First-principles data

Calculations on the recoil ejection of TiCl from the surface of chlorinated rutile TiO2(110), with 2.6 terminal Cl and 2.6 bridging Cl per nm² (kick along the outward normal to the group TiCl as a whole, which has 5 Ti-O bonds to the surface and whose Ti lies 2.21 Å below the highest atom, 1.15 nm² cell at 0 K, one trajectory after a recoil of 23.34 eV) with r²SCAN molecular dynamics yield a normal component of the TiCl kinetic energy after 71.56 fs of 3.72 eV, a normal component of the TiCl kinetic energy after 88.51 fs of 2.86 eV, a normal component of the TiCl kinetic energy after 110.74 fs of 2.22 eV, a normal component of the TiCl kinetic energy after 132.77 fs of 1.89 eV and a normal component of the TiCl kinetic energy after 159.53 fs of 1.64 eV.